ordered CuSe1.5S0.5 in Pm by hybrid DFT (HSE06) → theoretical electronic band gap 0.0 eV